Computed values

We ran LAK on r2SCAN geometries on an O atom (bonded to 3 In and 1 Zn at 1.98 to 2.36 Å) in amorphous indium gallium zinc oxide with an atomic ratio of In:Ga:Zn = 2:1:3 (defect-free, quenched sample 4) (remark: such values missed their lab check; a learned potential made the glass) and found that its quadrupole coupling C_Q of ¹⁷O is -1.63 MHz.

We ran DFT (r2SCAN) on an O atom (of a hydroxyl; neighbours Ga at 1.89 Å (which has 4 O), Ga at 2.10 Å (6 O); H at 0.967 Å; 0.97 Å from the defect) at interstitial H (charge -1; as a hydroxyl; nearest metals Ga at 2.4 Å, Ga at 2.5 Å, Ga at 2.8 Å, Ga at 3.0 Å and Ga at 3.2 Å) in amorphous Ga-Zn oxide (Ga:Zn = 5:1) (remark: such values missed their lab check; a learned potential made the glass; metals trap two of the electrons; includes a lasting rearrangement of the glass; the sign means little, as η is near 1) and found that its quadrupole coupling C_Q of ¹⁷O is 7.27 MHz and its field-gradient asymmetry η is 0.82.

We ran LAK on r2SCAN geometries on an O atom (bonded to 3 In; to 4 In without the defect; 3.25 Å from the defect) at interstitial H (charge +1; as a hydroxyl; nearest metals In at 2.7 Å, In at 2.7 Å, In at 2.8 Å, Ga at 3.1 Å and In at 3.5 Å) in a-In-Ga-O (cation ratio In:Ga = 3:1) (remark: such values missed their lab check; a learned potential made the glass) and found that its quadrupole coupling C_Q of ¹⁷O is 3.81 MHz.

When an O atom (bonded to 3 Ga; 3.21 Å from the defect) at an O vacancy holding two H (charge +2; as one H on metal and a hydroxyl; the missing O was bonded to 2 In and 1 Ga; nearest metals Ga at 1.9 Å, In at 2.7 Å, Ga at 3.0 Å, Ga at 3.2 Å and In at 3.4 Å) in a-In-Ga-O (cation ratio In:Ga = 1:2) is calculated with LAK on r2SCAN geometries (remark: such values missed their lab check; a learned potential made the glass), the quadrupole coupling C_Q of ¹⁷O is 5.97 MHz.

When an O atom (bonded to 2 Ga and 1 Zn at 1.87 to 2.00 Å) in a-Ga-Zn-O (cation ratio Ga:Zn = 2:1) (defect-free, quenched sample 8) is calculated with r2SCAN with semicore states (remark: such values missed their lab check; a learned potential made the glass), the quadrupole coupling C_Q of ¹⁷O is 2.74 MHz.

We ran r2SCAN with semicore states on an O atom (bonded to 4 In at 2.07 to 2.40 Å) in a-In-Zn-O (cation ratio In:Zn = 5:1) (defect-free, quenched sample 5) (remark: such values missed their lab check; a learned potential made the glass) and found that its quadrupole coupling C_Q of ¹⁷O is 1.92 MHz.

When an O atom (bonded to 1 In and 2 Ga; 2.15 Å from the defect) at interstitial H (charge +1; as a hydroxyl; nearest metals In at 2.6 Å, Ga at 2.7 Å, In at 2.7 Å, In at 2.8 Å and In at 2.8 Å) in amorphous indium gallium zinc oxide with an atomic ratio of In:Ga:Zn = 3:1:1 is calculated with HSE06 on r2SCAN geometries (remark: such values missed their lab check; a learned potential made the glass), the quadrupole coupling C_Q of ¹⁷O is 5.76 MHz.

We ran LAK on r2SCAN geometries on an O atom (bonded to 5 Zn at 1.99 to 2.21 Å) in a-In-Zn-O (cation ratio In:Zn = 1:5) (defect-free, quenched sample 4) (remark: such values missed their lab check; a learned potential made the glass) and found that its quadrupole coupling C_Q of ¹⁷O is 1.52 MHz.

When an O atom (bonded to 2 Ga and 1 Zn; to 3 Ga and 1 Zn without the defect; 3.47 Å from the defect) at an O vacancy with one H 3.3 Å away (charge -1; as H on metal; the missing O was bonded to 2 Ga and 1 Zn; the metals nearest to the vacant site are In at 1.5 Å, Ga at 1.8 Å, Zn at 2.1 Å, In at 3.2 Å and Ga at 3.3 Å) in amorphous indium gallium zinc oxide with an atomic ratio of In:Ga:Zn = 1:2:1 is calculated with HSE06 on r2SCAN geometries (remark: such values missed their lab check; a learned potential made the glass; metals trap two of the electrons, and in HSE06 such forms are almost never as stable as charge +1), the quadrupole coupling C_Q of ¹⁷O is 4.05 MHz.

We ran r2SCAN with semicore states on an O atom (bonded to 1 In, 2 Ga and 1 Zn at 1.97 to 2.23 Å) in amorphous indium gallium zinc oxide with an atomic ratio of In:Ga:Zn = 1:4:1 (defect-free, quenched sample 3) (remark: such values missed their lab check; a learned potential made the glass) and found that its quadrupole coupling C_Q of ¹⁷O is 1.73 MHz.

We ran DFT (r2SCAN) on an O atom (bonded to 4 In; 3.47 Å from the defect) at an O vacancy with one H 2.5 Å away (charge -1; as H on metal; the missing O was bonded to 3 In and 1 Zn; the metals nearest to the vacant site are In at 1.6 Å, In at 1.8 Å, Zn at 2.7 Å, In at 2.7 Å and In at 3.3 Å) in amorphous In-Ga-Zn oxide (In:Ga:Zn = 5:1:3) (remark: such values missed their lab check; a learned potential made the glass; metals trap two of the electrons, and in HSE06 such forms are almost never as stable as charge +1) and found that its quadrupole coupling C_Q of ¹⁷O is 3.78 MHz and its field-gradient asymmetry η is 0.32.

When an O atom (bonded to 2 Ga and 1 Zn; 3.62 Å from the defect) at interstitial H (charge -1; as a hydroxyl; nearest metals Ga at 2.3 Å, Ga at 2.6 Å, Zn at 2.6 Å, Ga at 2.7 Å and In at 2.9 Å) in amorphous indium gallium zinc oxide with an atomic ratio of In:Ga:Zn = 3:2:1 is calculated with LAK on r2SCAN geometries (remark: such values missed their lab check; a learned potential made the glass; it may ionize in a larger cell; metals trap two of the electrons, and in HSE06 such forms are almost never as stable as charge +1), the quadrupole coupling C_Q of ¹⁷O is 4.90 MHz.

We ran LAK on r2SCAN geometries on an O atom (bonded to 2 In and 2 Zn; 3.37 Å from the defect) at an O vacancy (charge +2; the missing O was bonded to 1 In and 2 Zn; nearest metals In at 2.2 Å, Zn at 2.7 Å, Zn at 2.8 Å, Zn at 2.8 Å and Zn at 3.0 Å) in amorphous In-Ga-Zn oxide (In:Ga:Zn = 5:1:6) (remark: such values missed their lab check; a learned potential made the glass; includes a lasting rearrangement of the glass) and found that its quadrupole coupling C_Q of ¹⁷O is 1.67 MHz.

When an O atom (bonded to 1 In, 2 Ga and 1 Zn; 3.13 Å from the defect) at interstitial H (charge -1; as H on metal; nearest metals In at 1.8 Å, Ga at 1.9 Å, Ga at 2.7 Å, Ga at 3.2 Å and In at 3.2 Å) in amorphous In-Ga-Zn oxide (In:Ga:Zn = 2:1:1) is calculated with DFT (r2SCAN) (remark: such values missed their lab check; a learned potential made the glass; the structure isn't a minimum in HSE06; usually not the lowest form at this charge; includes a lasting rearrangement of the glass), the quadrupole coupling C_Q of ¹⁷O is -2.24 MHz and the field-gradient asymmetry η is 0.66.

We ran LAK on r2SCAN geometries on an O atom (neighbours Zn at 1.86 Å (which has 4 O), In at 2.04 Å (6 O), In at 2.17 Å (5 O); 2.55 Å from the defect) at interstitial H (charge -1; as H on metal; nearest metals In at 1.9 Å, In at 2.0 Å, Zn at 2.8 Å, In at 2.9 Å and Zn at 3.1 Å) in amorphous In-Zn oxide (In:Zn = 1:2) (remark: such values missed their lab check; a learned potential made the glass; usually not the lowest form at this charge) and found that its quadrupole coupling C_Q of ¹⁷O is 4.05 MHz and its field-gradient asymmetry η is 0.54.

When an O atom (bonded to 4 Zn; 3.60 Å from the defect) at interstitial H (charge -1; as H on metal; nearest metals Zn at 1.6 Å, Ga at 1.7 Å, Ga at 3.1 Å, Zn at 3.2 Å and Zn at 3.4 Å) in a-Ga-Zn-O (cation ratio Ga:Zn = 1:5) is calculated with LAK on r2SCAN geometries (remark: such values missed their lab check; a learned potential made the glass; usually not the lowest form at this charge), the quadrupole coupling C_Q of ¹⁷O is -2.27 MHz.

When an O atom (bonded to 2 In, 1 Ga and 1 Zn; 3.45 Å from the defect) at an O vacancy holding one H (charge +1; as H on metal; the missing O was bonded to 2 In and 2 Ga; nearest metals In at 2.1 Å, Ga at 2.2 Å, Ga at 2.4 Å, In at 2.5 Å and Zn at 2.9 Å) in amorphous In-Ga-Zn oxide (In:Ga:Zn = 2:3:1) is calculated with HSE06 on r2SCAN geometries (remark: such values missed their lab check; a learned potential made the glass), the quadrupole coupling C_Q of ¹⁷O is -2.49 MHz.

When an O atom (bonded to 3 In and 1 Ga; to 3 In without the defect; 3.28 Å from the defect) at an O vacancy holding two H (charge +2; as one H on metal and a hydroxyl; the missing O was bonded to 1 In and 2 Ga; nearest metals Ga at 1.8 Å, Ga at 2.0 Å, In at 2.6 Å, In at 3.3 Å and In at 3.3 Å) in a-In-Ga-O (cation ratio In:Ga = 2:1) is calculated with DFT (r2SCAN) (remark: such values missed their lab check; a learned potential made the glass; includes a lasting rearrangement of the glass), the quadrupole coupling C_Q of ¹⁷O is 3.11 MHz and the field-gradient asymmetry η is 0.80.

When an O atom (bonded to 2 Ga and 1 Zn; 2.44 Å from the defect) at an O vacancy (charge +2; the missing O was bonded to 1 Ga and 3 Zn; nearest metals Ga at 2.1 Å, Zn at 2.2 Å, Zn at 2.3 Å, Zn at 2.4 Å and Zn at 3.7 Å) in a-Ga-Zn-O (cation ratio Ga:Zn = 1:1) is calculated with DFT (r2SCAN) (remark: such values missed their lab check; a learned potential made the glass), the quadrupole coupling C_Q of ¹⁷O is 4.66 MHz and the field-gradient asymmetry η is 0.78.

We ran r2SCAN with semicore states on an O atom (bonded to 2 Ga and 1 Zn at 1.80 to 2.02 Å) in a-Ga-Zn-O (cation ratio Ga:Zn = 1:2) (defect-free, quenched sample 4) (remark: such values missed their lab check; a learned potential made the glass) and found that its quadrupole coupling C_Q of ¹⁷O is 5.13 MHz.

We ran LAK on r2SCAN geometries on an O atom (bonded to 3 Ga; to 3 Ga and 1 Zn without the defect; 2.34 Å from the defect) at an O vacancy (charge 0; the missing O was bonded to 1 Ga and 3 Zn; nearest metals Zn at 1.5 Å, Ga at 2.2 Å, Zn at 2.4 Å, Zn at 2.6 Å and Ga at 3.1 Å) in amorphous indium gallium zinc oxide with an atomic ratio of In:Ga:Zn = 1:3:6 (remark: such values missed their lab check; a learned potential made the glass; it may ionize in a larger cell) and found that its quadrupole coupling C_Q of ¹⁷O is 5.45 MHz.

When an O atom (of a hydroxyl; neighbours Ga at 1.91 Å (which has 5 O), Ga at 1.99 Å (5 O); H at 0.989 Å; 0.99 Å from the defect) at interstitial H (charge -1; as a hydroxyl; nearest metals In at 2.4 Å, Ga at 2.4 Å, Ga at 2.5 Å, Ga at 2.8 Å and Ga at 3.1 Å) in a-In-Ga-O (cation ratio In:Ga = 1:1) is calculated with LAK on r2SCAN geometries (remark: such values missed their lab check; a learned potential made the glass; it may ionize in a larger cell; metals trap two of the electrons, and in HSE06 such forms are almost never as stable as charge +1), the quadrupole coupling C_Q of ¹⁷O is -6.45 MHz and the field-gradient asymmetry η is 0.21.

We ran r2SCAN with semicore states on an O atom (bonded to 3 In at 2.04 to 2.14 Å) in amorphous indium gallium zinc oxide with an atomic ratio of In:Ga:Zn = 2:1:2 (defect-free, quenched sample 5) (remark: such values missed their lab check; a learned potential made the glass) and found that its quadrupole coupling C_Q of ¹⁷O is 2.33 MHz.

When an O atom (bonded to 3 In; 2.90 Å from the defect) at an O vacancy with one H 4.0 Å away (charge -1; as H on metal; the missing O was bonded to 4 In; the metals nearest to the vacant site are In at 1.7 Å, In at 1.9 Å, In at 2.0 Å, Zn at 3.7 Å and Ga at 3.8 Å) in amorphous indium gallium zinc oxide with an atomic ratio of In:Ga:Zn = 4:1:1 is calculated with HSE06 on r2SCAN geometries (remark: such values missed their lab check; a learned potential made the glass; metals trap two of the electrons, and in HSE06 such forms are almost never as stable as charge +1), the quadrupole coupling C_Q of ¹⁷O is 4.66 MHz.

When an O atom (bonded to 4 In; to 3 In without the defect; 2.72 Å from the defect) at an O vacancy with one H 3.3 Å away (charge -1; as H on metal; the missing O was bonded to 3 In; the metals nearest to the vacant site are In at 1.4 Å, In at 1.9 Å, In at 2.3 Å, In at 3.1 Å and In at 3.8 Å) in non-crystalline In₂O₃ is calculated with LAK on r2SCAN geometries (remark: such values missed their lab check; a learned potential made the glass; metals trap two of the electrons, and in HSE06 such forms are almost never as stable as charge +1), the quadrupole coupling C_Q of ¹⁷O is 3.49 MHz.

When an O atom (bonded to 3 Ga; to 4 Ga without the defect; 3.26 Å from the defect) at an O vacancy (charge +2; the missing O was bonded to 3 Ga; nearest metals Ga at 1.6 Å, Ga at 2.1 Å, Ga at 2.2 Å, Ga at 3.1 Å and Ga at 3.3 Å) in non-crystalline Ga₂O₃ is calculated with LAK on r2SCAN geometries (remark: such values missed their lab check; a learned potential made the glass; includes a lasting rearrangement of the glass), the quadrupole coupling C_Q of ¹⁷O is -3.26 MHz.

When an O atom (bonded to 3 In; 3.19 Å from the defect) at an O vacancy (charge 0; the missing O was bonded to 3 In and 1 Ga; nearest metals Ga at 1.7 Å, In at 1.9 Å, In at 2.4 Å, In at 2.9 Å and In at 3.5 Å) in amorphous indium gallium zinc oxide with an atomic ratio of In:Ga:Zn = 10:1:1 is calculated with HSE06 on r2SCAN geometries (remark: such values missed their lab check; a learned potential made the glass), the quadrupole coupling C_Q of ¹⁷O is 6.27 MHz.

When an O atom (bonded to 1 In and 3 Zn; 2.84 Å from the defect) at an O vacancy with one H 2.2 Å away (charge -1; as H on metal; the missing O was bonded to 1 In, 1 Ga and 2 Zn; the metals nearest to the vacant site are Zn at 1.4 Å, Ga at 1.5 Å, Zn at 2.0 Å, In at 2.4 Å and Zn at 3.4 Å) in amorphous indium gallium zinc oxide with an atomic ratio of In:Ga:Zn = 4:2:3 is calculated with DFT (r2SCAN) (remark: such values missed their lab check; a learned potential made the glass; it may ionize in a larger cell; metals trap two of the electrons, and in HSE06 such forms are almost never as stable as charge +1), the quadrupole coupling C_Q of ¹⁷O is 2.49 MHz and the field-gradient asymmetry η is 0.63.

We ran r2SCAN with semicore states on an O atom (bonded to 3 Ga at 1.86 to 1.96 Å) (the lower in coupling of 2 such) in a-In-Ga-O (cation ratio In:Ga = 1:5) (defect-free, quenched sample 7) (remark: such values missed their lab check; a learned potential made the glass) and found that its quadrupole coupling C_Q of ¹⁷O is 5.04 MHz.

When an O atom (neighbours Ga at 1.87 Å (which has 5 O), In at 1.99 Å (5 O), In at 2.17 Å (6 O); 2.56 Å from the defect) at an O vacancy (charge +2; the missing O was bonded to 2 In and 2 Ga; nearest metals In at 2.2 Å, Ga at 2.3 Å, Ga at 2.4 Å, In at 2.7 Å and Ga at 3.3 Å) in non-crystalline InGaZnO₄ is calculated with HSE06 on r2SCAN geometries (remark: such values missed their lab check; a learned potential made the glass), the quadrupole coupling C_Q of ¹⁷O is 5.47 MHz and the field-gradient asymmetry η is 0.86.